DFT results

| Crystal | Symmetry | Case | Functional | Remark | Result |
|---|---|---|---|---|---|
| HfGeO4 | P21212, #18 | (0 0 1) facet, thickness t = 11.0 Å | HSE06 hybrid DFT | - | electron affinity 1.78 eV |
| Bi2O3 | Pbcn, #60 | (0 1 0) facet, thickness t = 5.2 Å | r2SCAN meta-GGA | - | ionization potential 5.22 eV |
| In7GaSe5S3 | P3m1 | P substituting for S (site 3 of 3), 1 in 12 | r2SCAN50 | - | calculated gap between filled and empty levels 2.163 eV; net spin moment of the cell 1 μB; largest spin moment on one atom 0.446 μB |
| Ti2NbMo3 | Amm2 | (010) surface, 4.4 Å film | HSE06 hybrid DFT | - | calculated band gap 0.00 eV |
| LuInO3 | Pnma, #62 | (1 0 0) facet, thickness t = 11.4 Å | HSE06 hybrid DFT | - | calculated band gap 3.23 eV |
| Sc6Al2O | Fm-3m, #225 | - | SevenNet-0 (machine-learned potential) | - | energy of formation -0.99 eV per atom |
| HfS3 | P21/m, #11 | C dopant on a S site (site 2 of 3), 1/24 substitution | SOGGA | doubtful: it includes the strain energy of another functional's geometry | substitution energy 4.18 eV |
| Mg3Hg2Se5 | I-4m2 | (100) surface, 6.4 Å film | r2SCAN meta-GGA | - | electron affinity 4.07 eV |
| Nb2Se3Te | P-6m2, #187 | neutral antisite Te on the Se sublattice (site 1 of 3), 36-atom supercell, elemental reference states | r2SCAN+SOC | doubtful: it includes the strain energy of another functional's geometry | defect formation energy 0.78 eV |
| MgHg4Se5 | I-4m2, #119 | (1 0 0) facet, thickness t = 8.7 Å | HSE06 hybrid DFT | - | calculated band gap 1.52 eV |
| Cu2In3Ga | P-4m2 | Sn substituting for In (site 2 of 3), 1 in 12 | r2SCAN+SOC | - | substitution energy 0.14 eV |
| BaInTaO5 | - | film with its surfaces parallel to the (110) planes, about 11 Å thick, orientation given in the ordered crystal's axes, with calcium in place of the outermost barium | HSE06 hybrid DFT | - | calculated smallest direct gap 4.312 eV |
| MgCdZn2Te4 | P3m1 | - | DFT (PBEsol) | - | energy of formation -0.48 eV per atom |
| Hf3TaFe4 | P4/mmm, #123 | - | PET-OMat-S (machine-learned potential) | - | volume 15.1 Å³ per atom |
| Th7Te12 | P-6, #174 | neutral Te self-interstitial, supercell of 38 atoms, under tellurium-rich conditions | r2SCAN meta-GGA | - | defect formation energy 2.16 eV |
| La2PdIn2 | C2/m, #12 | - | r2SCAN meta-GGA | - | lattice constant a 12.42 Å; lattice constant b 4.084 Å; lattice constant c 13.02 Å; density 7.019 g/cm³; mean distance to the nearest neighbour 2.876 Å; β of the conventional cell 118.4 ° |